Crystal & Space group & Method & K$_0$ [GPa] \\
\hline
Li$_3$Ga$_3$SiTe$_4$Se$_4$ & P2, #3 & r2SCAN+rVV10 & 33 \\
CoTe$_3$ & P$\bar{3}$1m, #162 & r2SCAN+rVV10 & 53 \\
GeSi7 & P63mc & r2SCAN & 94 \\
Ca$_4$CdO$_5$ & R$\bar{3}$m, #166 & r2SCAN+rVV10 & 126 \\
Tc$_3$C$_2$ & Cmcm, #63 & r2SCAN & 288 \\
Sr$_3$TeS$_2$ & Immm, #71 & r2SCAN+rVV10 & 46 \\
ScPt$_5$Ga$_2$ & I4/mmm, #139 & r2SCAN & 209 \\
LuB2C2 & Pbam & r2SCAN & 196 \\
NaY$_2$Al$_7$C$_7$ & P$\bar{6}$m2, #187 & r2SCAN & 130 \\
CsNb$_{16}$C$_8$P$_4$Se$_8$ & P$\bar{6}$m2, #187 & r2SCAN & 59 \\
TaNi6Te2 & I4mm & r2SCAN & 134 \\
Sc$_9$Ti$_3$N$_{13}$ & R3, #146 & r2SCAN & 191 \\
Sc$_2$S$_3$ & P$\bar{1}$, #2 & r2SCAN & 75 \\
ZnTiSiO$_5$ & Cc, #9 & r2SCAN & 217 \\
Ca3CdTe4O16 & P2 & r2SCAN & 99 \\
Sc10C3O8 & P-1 & r2SCAN & 168 \\